Computed values

## tetragonal Ca2AgSn2 (space group P4/mbm, no. 127)
r2SCAN results
reflectance (450 nm): 43 %
reflectance (550 nm): 56 %
reflectance (633 nm): 56 %
reflectance (650 nm): 56 %

## triclinic MnOs2O8 (space group P-1, no. 2)
r²SCAN+rVV10 results
distance to the next valence band of its spin: 0.47 eV

## monoclinic NaLiScCl5 (space group C2/c, no. 15)
r²SCAN+rVV10 results
volume: 24 Å³/atom

## CuInCrS4 (space group Imma)
r2SCAN results
states at the Fermi level: 0.45 per eV per atom

## trigonal La2SbS (space group P-3m1, no. 164)
r²SCAN+rVV10 results
mean Bader charge (La): 1.57 e
mean Bader charge (Sb): -1.59 e
mean Bader charge (S): -1.55 e

## triclinic Li7CmO6 (space group P1, no. 1)
r2SCAN results
volume: 10 Å³/atom

## monoclinic Tl2ThBr4Cl2 (space group C2/m, no. 12)
r²SCAN + SOC results
r2SCAN gap with the coupling: 3.56 eV

## tetragonal TiV5Mn4 (space group P4/mmm, no. 123)
r2SCAN results
theoretical band gap: 0.0 eV